{"formula": "Ba6Bi3IBr2", "sg": "C2/m, No. 12", "xc": "AM05", "remark": "doubtful", "electron band mass [m0]": 0.41}
{"formula": "RbSnAs", "sg": "R3m, No. 160", "xc": "MVS", "electron band mass [m0]": 0.36}
{"formula": "Mg3Sn2Se5", "sg": "R-3m, No. 166", "xc": "r2SCAN+D3(BJ)-ATM", "electron band mass [m0]": 0.26}
{"formula": "CsIrS2", "sg": "R3m, No. 160", "xc": "r²SCAN", "electron band mass [m0]": 0.50}
{"formula": "rhombohedral potassium metaniobate", "xc": "r²SCAN", "remark": "doubtful", "electron band mass [m0]": 0.78}
{"formula": "Cs3RbK2Au3Cl3", "sg": "Cm, No. 8", "xc": "r²SCAN", "electron band mass [m0]": 0.46}
{"formula": "Sb2Sc2SeS3Te2", "sg": "Cm, No. 8", "xc": "r2SCAN+D3(BJ)", "electron band mass [m0]": 0.81}
{"formula": "Lu2IClBr4", "sg": "P1", "xc": "HSE06+D3(BJ)", "remark": "doubtful", "electron band mass [m0]": 0.77}
{"formula": "nickel(II) stannate (NiSnO3)", "sg": "R3c, No. 161", "xc": "r²SCAN", "remark": "not the ground state", "electron band mass [m0]": 0.29}
{"formula": "K4SiGeSb4", "sg": "I222, No. 23", "xc": "r²SCAN", "electron band mass [m0]": 0.87}
{"formula": "AgGa2AsTe2", "sg": "I-4m2, No. 119", "xc": "r²SCAN", "remark": "doubtful: the gap is so narrow that the bands may be inverted", "electron band mass [m0]": 0.03}
{"formula": "Pb5S4Se", "sg": "I4/mmm, No. 139", "xc": "HISS", "electron band mass [m0]": 0.17}
{"formula": "CsRb3Co2O4", "sg": "Amm2, No. 38", "xc": "HSE", "remark": "doubtful", "electron band mass [m0]": 2.98}
{"formula": "Fr2SnCl4", "sg": "I4/mmm, No. 139", "xc": "r2SCAN+SOC", "electron band mass [m0]": 0.26}
{"formula": "Rb5NaSOTe", "sg": "P4mm, No. 99", "xc": "GGA-PBEsol", "electron band mass [m0]": 0.36}
{"formula": "Fr2KSbH2F4", "sg": "I4/mmm, No. 139", "xc": "GGA-PBEsol", "electron band mass [m0]": 0.69}